[DFT-r2SCAN] Ti₃SbN (space group Cmcm, orthorhombic): absorption of a small sphere in water (400 to 700 nm) = 17 μm²/μm³, absorption of a small sphere in water (700 to 1350 nm) = 5.3 μm²/μm³
[DFT-r2SCAN] titanium nickel rhodium germanide TiNiRhGe (space group I4̄m2, tetragonal): volume = 13.4 Å³/atom
[r2SCAN+rVV10] rubidium osmium bromide Rb₃Os₂Br₉ (space group P6₃/mmc, hexagonal): elastic constant (C11) = 35.1 GPa, elastic constant (C12) = 12.8 GPa, elastic constant (C13) = 8.6 GPa, elastic constant (C33) = 34.9 GPa, elastic constant (C44) = 6.4 GPa
[DFT-HSE06] Dy₃CuGeS₇ (space group P6₃, hexagonal) (remark: 4f levels left out): calculated least direct gap = 2.85 eV
[DFT-HSE06] C₁₀H₈CoN₂S₂ (space group C2/c, monoclinic): calculated least direct gap = 3.23 eV
[r2SCAN+U] barium titanium niobium oxide Ba₃TiNb₂O₉ (space group P3̄m1, trigonal): mean Bader basin volume (Ba) = 21.0 Å³, mean Bader basin volume (Ti) = 7.5 Å³, mean Bader basin volume (Nb) = 9.6 Å³, mean Bader basin volume (O) = 12.5 Å³
[r2SCAN+U] iron niobium molybdenum oxide FeNbMoO₆ (space group P4₂nm, tetragonal): field gradient Vzz (Fe) = 14.5 ×10²¹ V/m², field gradient's asymmetry (Fe) = 0.31, field gradient Vzz (Nb) = -11.3 ×10²¹ V/m², field gradient's asymmetry (Nb) = 0.58, quadrupole coupling size (Nb) = 87.4 MHz, highest NQR line (Nb) = 14.2 MHz
[DFT-r2SCAN] PdCuZn intermetallic (space group I4mm, tetragonal): states at the Fermi level per eV per atom of its element (Pd 4d) = 0.31, states at the Fermi level per eV per atom of its element (Cu 3d) = 0.090, states at the Fermi level per eV per atom of its element (Zn 3d) = 0.008
[DFT-HSE06] TlMnICl₂ (space group P2₁/m, monoclinic): calculated band gap = 4.12 eV
[DFT-r2SCAN] Ba₂GeO₄ (space group P2₁/m, monoclinic): electrons per atom (filled shells, Ba 5p) = 5.9, band centre from the valence band top (filled shells, Ba 5p) = -10.40 eV, electrons per atom (filled shells, Ge 4s) = 0.5, band centre from the valence band top (filled shells, Ge 4s) = -5.71 eV, electrons per atom (filled shells, Ge 4p) = 1.0, band centre from the valence band top (filled shells, Ge 4p) = -2.89 eV
[r2SCAN+rVV10] C₁₆H₁₄FeN₆S₄ (space group P1̄, triclinic): elastic constant (C24) = -6.6 GPa, elastic constant (C25) = 5.9 GPa, elastic constant (C26) = -2.2 GPa, elastic constant (C34) = -3.1 GPa, elastic constant (C35) = -0.1 GPa, elastic constant (C36) = -5.2 GPa
[DFT-r2SCAN] ScPdSi (space group Pnma): resistivity times mean free path along worst axis = 35.5 ×10⁻¹⁶ Ω m²
[DFT-r2SCAN] NbMn₄Fe intermetallic (space group F4̄3m, cubic) (remark: metallic, and in good metals electrons carry most of the heat): bulk over shear modulus = 1.44, longitudinal sound speed = 5.72 km/s, transverse sound speed = 3.44 km/s, mean sound speed = 3.80 km/s, Debye temperature = 478 K, minimum lattice thermal conductivity = 1.3 W/(m K)
[DFT-r2SCAN] molybdenum iron nickel nitride Mo₆FeNi₃N₂ (space group P2₁, monoclinic): states at the Fermi level = 0.59 per eV per atom
[DFT-r2SCAN] CoIr₃ intermetallic (space group Pm3̄m, cubic): interband ε2 (0.5 eV) = 184, interband ε2 (0.75 eV) = 143, interband ε2 (1 eV) = 103, interband ε2 (1.25 eV) = 74, interband ε2 (1.5 eV) = 57, interband ε2 (2 eV) = 36
[DFT-r2SCAN] Pb2YSbO6 (space group C2/c): mean Bader basin volume (Pb) = 21.1 Å³, mean Bader basin volume (Y) = 12.1 Å³, mean Bader basin volume (Sb) = 8.8 Å³, mean Bader basin volume (O) = 13.6 Å³